With B2GP-PLYP-D3(BJ)//ωB97X-D3(BJ), we obtain for cleavage of the GeCl3–NH2 bond in gas-phase GeCl3(NH2) (remark: not checked against measurements) a 0 K bond dissociation energy of 3.55 eV.